Crystal  System  Theory  Remark  Arrhenius activation energy of the reaction from the adsorbed state (250 °C) [eV]  Log10 of the rate constant of the reaction from the adsorbed state in s⁻¹ (250 °C)  Log10 of the reverse rate constant in s⁻¹ (250 °C)  Log10 of the reaction probability per collision (250 °C)
a-SiO2 with 4.1 F/nm²  reaction SiMe3(NMe2) → SiMe3* + NMe2* (opening one of the surface's Si-O bonds; SiMe3(NMe2) = (dimethylamino)trimethylsilane), in-plane cell area 1.45 nm², pressure of the gas 10 Pa  transition-state theory on ωB97M-V//r2SCAN+rVV10  r2SCAN+rVV10 missed its lab check on sticking probabilities; an unconfirmed saddle; one patch of a glass that a learned potential made; the slab has a lower form; with estimated vibrations  1.04  0.4  -3.9  -11.6